We ran transition-state theory on optB88-vdW//r2SCAN+rVV10 on the reaction [C6H13F3NSi]* + Hf(NMe2)4 → NMe2* + [C6H13F3NSi]Hf(NMe2)3* (Hf(NMe2)4 = tetrakis(dimethylamido)hafnium) at a full inhibitor layer of (dimethylamino)dimethyl(3,3,3-trifluoropropyl)silane (bound by SiMe2(C2H4CF3)(NMe2) → SiC6H13NF3* + CH3*; 1.3 per nm²) on bare W(110) (1.48 nm² cell, gas at 10 Pa) (remark: not checked against measurements; an unconfirmed saddle; the reference layer relaxed to a lower form; with estimated vibrations) and found that its log10 of the rate constant from the adsorbed state in s⁻¹ at 250 °C is -16.1.
When the reaction [C2H5O]* + Ru(EtCp)(dmpd) → dmpd* + [C2H5O]Ru(EtCp) (Ru(EtCp)(dmpd) = (2,4-dimethylpentadienyl)(ethylcyclopentadienyl)ruthenium) at a full inhibitor layer of ethanol (bound by EtOH → C2H5O* + ½ H2; 5.7 per nm²) on clean Ru(0001) (1.57 nm² of surface per supercell) is calculated with rev-vdW-DF2//r2SCAN+rVV10 (remark: not checked against measurements; a higher saddle may lie on the way; an inhibitor lifts off the surface, over an unknown barrier; from a constrained structure, not a true saddle), the apparent barrier (transition state vs. separated reactants) is 2.49 eV and the activation barrier from the adsorbed state is 3.01 eV.
When the reaction Mo(CO)6 → Mo(CO)5* + CO at a full inhibitor layer of trimethoxy(phenyl)silane (bound by SiPh(OMe)3 + H* → SiC8H11O2* + CH4O; 1.8 per nm²) on amorphous Al2O3 with 7.2 OH per nm² (1.11 nm² cell, gas at 10 Pa) is calculated with transition-state theory on ωB97M-V//r2SCAN+rVV10 (remark: not checked against measurements; one patch of a glass that a learned potential made; the slab has a lower form; with estimated vibrations), the log10 of the rate constant from the adsorbed state in s⁻¹ at 250 °C is -4.6.
We ran transition-state theory on optB88-vdW//r2SCAN+rVV10 on the reaction O-H* + Hf(OtBu)4 → O-Hf(OtBu)3* + tBuOH (Hf(OtBu)4 = tetrakis(tert-butoxo)hafnium) at a full inhibitor layer of acetic acid (bound by AcOH + OH* → C2H3O2* + H2O; 3.4 per nm²), less one molecule per cell, on amorphous SiO2 surface bearing 4.1 OH groups per nm² (A = 1.45 nm², P = 10 Pa) (remark: not checked against measurements; one patch of a glass that a learned potential made; the separated products may be too high; the slab has a lower form; with estimated vibrations) and found that its log10 k_des (k_des in s⁻¹) for the gaseous product at 250 °C is 12.7.